First-principles data

compound & system & method & remark & result \\
\hline
wurtzite GaN & Ga-site Mo, charge state +3 & r²SCAN & - & distance between Mo and its 4 nearest N neighbours 1.87 Å; spring constant along the Mo–N axis for each of the 4 nearest N atoms 19.1 eV/Å² \\
N transfer from adsorbed CH2N to the Hf/N-terminated HfN(100) surface to give CH2* and N* & - & optB88-vdW//rev-vdW-DF2 & the same calculation in rev-vdW-DF2 missed its lab check; the program warned about an electronic state & forward activation barrier from the adsorbed reactant 1.61 eV \\
atomic O adsorbed on TiN(111), with a full layer of O in the places of the next N, and H on one O in three & adsorbate density 1.08 nm^-2 & r2SCAN+rVV10 & not checked against measurements; an idealized termination; a bond of the surface opens & electronic adsorption energy ΔE_ads, exothermic negative -6.28 eV; adsorption energy referenced to half a gas-phase O2 molecule -3.45 eV \\
trigonal Te & Mo interstitial defect & r2SCAN+rVV10 with HSE06 band edges & an unsure finite-size correction; a lower state may be missing; a charge may not be stable; this method missed its lab check on levels & ZPL (e⁻ capture at q = +2) 0.35 eV; reorganisation energy λ for electron capture by a centre of charge +2 0.06 eV; photoluminescence linewidth at 300 K for recombination of a conduction-band electron with the defect in charge state +2 0.13 eV \\